{"compound": "single N-for-Si substitution in the terminating Si plane of ZrSi2(021)", "system": "axes c < a < b, N relaxes off the site", "method": "RPBE on rescaled rev-vdW-DF2 geometries", "remark": "the same calculation in rev-vdW-DF2 missed its lab check on pure metals", "E_form(N_Si) with respect to NH3(g) − 3/2 H2(g) and solid Si [eV]": 0.58, "segregation energy ΔE_seg referenced to a like site 5.6 Å beneath the surface (negative values favour this site) [eV]": -2.14}
{"compound": "amorphous SiO2 surface bearing 4.1 OH groups per nm²", "system": "reaction O-H* + Al(iBu)3 → O-Al(iBu)2* + isobutane (Al(iBu)3 = triisobutylaluminium), 1.45 nm² of surface per supercell", "method": "rev-vdW-DF2//r2SCAN+rVV10", "remark": "not checked against measurements; one patch of a glass that a learned potential made; the reference surface relaxed to a lower form; the slab has a lower form", "energy of the adsorbed products relative to the separated reactants [eV]": -2.83, "E(separated products) − E(separated reactants) [eV]": -2.52, "reaction energy from the separated reactants to the separated products, with the surface annealed [eV]": -2.63, "E_des of the gaseous product [eV]": 0.31}
{"compound": "SnO2 (P42/mnm) heavily doped with Pb to 1.1×10²¹ cm⁻³ (4.17% substitution of Sn)", "system": "non-SOC calculation, ordered array of neutral impurities, host at its undoped r2SCAN lattice constants", "method": "r2SCAN", "remark": "not checked against measurements", "CB velocity ratio (doped/undoped, corrected for zone folding, at the EF expected for 1 e⁻ per dopant)": 0.96, "Bloch spectral weight of the unfolded CB where EF would lie if each dopant donated one electron [%]": 79, "relative Pb weight in conduction-band states at the one-electron-per-dopant filling level [%]": 15, "replaced-atom character of the undoped conduction band at the energy corresponding to a filling of one electron per dopant [%]": 2.2}
{"compound": "a single Ir adatom on Ir(100)", "method": "r2SCAN+rVV10", "nearest-neighbor Ir distance at the saddle point of the minimum-barrier hop [angstrom]": 2.34, "Δz from the clean surface's topmost atom, at the saddle point of the hop with the lowest activation energy [angstrom]": 1.84, "net atomic charge from Bader analysis at the saddle of the easiest hop [e]": -0.08, "adatom spin moment magnitude (Hirshfeld) at the lowest-barrier hopping saddle point [μ_B]": 0.59}
{"compound": "gaseous AlCl(OiPr)", "system": "name: chloro(isopropoxo)aluminium", "method": "ωB97M-V//ωB97X-D3(BJ)", "contribution of aluminum 3s atomic orbitals to the molecular orbital that loses an electron on vertical ionization [%]": 48, "contribution of aluminum 3p atomic orbitals to the molecular orbital that loses an electron on vertical ionization [%]": 25, "contribution of chlorine 3p atomic orbitals to the molecular orbital that loses an electron on vertical ionization [%]": 14, "contribution from outside the free atoms' occupied shells to the orbital emptied by vertical ionisation [%]": 6, "root-mean-square radius of the orbital emptied on vertical ionisation [angstrom]": 1.8}
{"compound": "P21/c Hf0.5Zr0.5O2 with 9.38% of the cations replaced by Pb, charge-balanced by O vacancies at 4.69% site concentration", "system": "fully relaxed, single Zr15Hf14Pb3O61 SQS", "method": "r2SCAN", "remark": "not checked against measurements", "energy difference from the polar Pca2_1 phase, E − E(Pca2_1) [meV per formula unit]": -13.6}
{"compound": "clean Ru(0001)", "system": "inhibitor layer of bis(dimethylamino)dimethylsilane (bound by SiMe2(NMe2)2 → SiC6H17N2* + ½ H2), 1.57 nm² supercell, coverage of 0.6 molecules/nm²", "method": "r2SCAN+rVV10", "average carbon–ruthenium distance for the bonds that attach the adsorbate to the surface [angstrom]": 2.15, "average nitrogen–ruthenium distance for the bonds that attach the adsorbate to the surface [angstrom]": 2.25, "mean Bader charge of the largest adsorbed fragment of a molecule [e]": -0.20, "shift in the slab cell's dipole moment on inhibitor coverage, relative to the uninhibited surface (positive end towards vacuum counted as positive) [e Å]": 1.14}
{"compound": "clean Mo(110)", "system": "C atom (in C4H10AlO; bonded to 3 H and C; 2.8 Å above the adsorbate-free surface's top heavy atom) of reacted AlMe2(OiPr) (split into C4H10AlO (on Mo) and CH3 (on Mo)), adsorbed at a surface density of 0.89 × 10¹⁴ per cm²", "method": "r2SCAN on r2SCAN+rVV10 geometries", "remark": "other products may be lower", "Bader charge on C in the ground state [e]": -0.09, "Bader charge of C with the core hole (hole charge included) [e]": -1.16, "number of electrons gained by the adsorbate on core-hole formation from Bader analysis, which overestimates the charge transfer": 0.52}
{"compound": "bixbyite In2O3", "space_group": "No. 206", "system": "native O interstitial complexed with a Hf substitutional on In, charge +1, on the In site with 6 O at 2.13 to 2.23 Å, atom: O with 1 O at 1.48 Å, 1 Hf at 2.08 Å and 1 In at 2.13 Å, part of the defect", "method": "r2SCAN", "ground-state Bader charge of O [e]": -0.68, "O Bader charge variation ΔQ with respect to the perfect lattice [e]": 0.61}
{"compound": "dissociation of GeH2Cl2 into GeH2Cl and Cl in the gas phase", "method": "ωB97M-V//ωB97X-D3(BJ)", "remark": "not checked against measurements", "dissociation energy at 0 K [eV]": 4.07}
{"compound": "elementary step Al(CH2CHCH2)(CH3)2* → Al(CH3)2* + CH2CHCH2* on CoAl(110) with mixed Al/Co termination", "method": "harmonic transition-state theory on RPBE//rev-vdW-DF2", "remark": "only an estimate, as no saddle converged", "log₁₀(k_−1/s⁻¹), reverse step, per site with θ = 1 for each reacting adsorbate, T = 300 °C": 11.0, "reactive sticking coefficient at 300 °C (log10)": 0.0}
{"compound": "adlayer of atomic Si on Si-terminated HfSi(210) (axes b < c < a)", "system": "slab area 1.07 × 10⁻¹⁴ cm² per cell", "method": "rev-vdW-DF2", "remark": "lies above a mixture of thinner and denser layers in rev-vdW-DF2", "Φ at 9.4 adsorbates per nm² [eV]": 4.82, "adsorbate Bader charge, averaged over the adlayer, at 9.4 adsorbates/nm² [e]": -0.20, "Φ at 11.2 adsorbates per nm² [eV]": 4.79, "adsorbate Bader charge, averaged over the adlayer, at 11.2 adsorbates/nm² [e]": -0.20, "Φ at 13.1 adsorbates per nm² [eV]": 4.65, "adsorbate Bader charge, averaged over the adlayer, at 13.1 adsorbates/nm² [e]": -0.18}
{"compound": "Sn3Pd", "space_group": "No. 64", "system": "r²SCAN geometry, b < c < a setting", "method": "r2SCAN + spin-orbit coupling", "⟨vF⟩ [×10⁵ m/s]": 7.16}
{"compound": "isolated neutral V–Y atom pair", "system": "most stable electronic state found", "method": "scalar-relativistic r2SCAN", "energy spacing of the two most stable electronic configurations identified at an interatomic distance of 0.25 Å [eV]": 0.38, "energy spacing of the two most stable electronic configurations identified at an interatomic distance of 0.3 Å [eV]": 0.23, "energy spacing of the two most stable electronic configurations identified at an interatomic distance of 0.35 Å [eV]": 0.05, "energy spacing of the two most stable electronic configurations identified at an interatomic distance of 0.4 Å [eV]": 0.65, "energy spacing of the two most stable electronic configurations identified at an interatomic distance of 0.45 Å [eV]": 0.47, "energy spacing of the two most stable electronic configurations identified at an interatomic distance of 1 Å [eV]": 0.13}
{"compound": "SiMe4 adsorbed on bare Ge(100), with buckled dimers (p(2×2))", "system": "associative (non-dissociative) adsorption at 0.78 nm⁻²", "method": "HSE06-D3//r2SCAN+rVV10", "remark": "the same calculation in r2SCAN+rVV10 missed its lab check", "adsorption energy (negative if bound) [eV]": -0.64}
{"compound": "wurtzite-structure AlN containing 4.17 at.% lithium and 8.33 at.% titanium relative to total cations", "system": "fully relaxed, single Al42Ti4Li2N48 SQS", "method": "HSE06", "stiffened longitudinal acoustic velocity along c [km/s]": 10.33}